compound  symmetry  theory  real permittivity ε′ at 633 nm  imaginary relative permittivity (2nk) at 633 nm
Sc4SiSe3  No. 139  r2SCAN  4.8  8.3
LaMg5Ga3  Cmcm  r2SCAN  -6.5  24
TiRhAs (titanium rhodium arsenide)  No. 189  r2SCAN  7.8  19
Li4RhH4 (lithium rhodium hydride)  No. 87  r2SCAN  -0.54  0.77
Y4P3Se  No. 139  r2SCAN  7.9  4.9
BaAg6Sb2  P4/mmm  r2SCAN  -0.75  9.3
RhIrTe4 (rhodium iridium telluride)  No. 10  r²SCAN+rVV10  2.9  18
intermetallic La4Zn3In  No. 166  r2SCAN  -3.5  22